DFT results

With rev-vdW-DF2, we obtain for Hf4Ni3P8 [P-4m2] a near-Fermi-level density of states (DOS, window half-width ≈ 0.4 eV) of 0.413 states/eV per atom. Calculations on Cd_Ag in AgMgCa4 [P4/mmm, #123] (1 in 4) with PBEsol yield a near-Fermi-level density of states (DOS, window half-width ≈ 0.4 eV) of 0.912 states/eV per atom. Calculations on neutral La_Co in CoRu3La2 [R-3m, #166] (24-atom cell) with r2SCAN yield a near-Fermi-level density of states (DOS, window half-width ≈ 0.4 eV) of 0.993 states/eV per atom, a spin polarisation in the vicinity of the Fermi level of -9.68 %, a net spin magnetisation per cell of 1.751 μ_B and a maximum local spin moment of 1.386 μ_B. With r²SCAN+SOC, we obtain for Al3Ir4Hf [P4/mmm, #123] a near-Fermi-level density of states (DOS, window half-width ≈ 0.4 eV) of 0.269 states/eV per atom.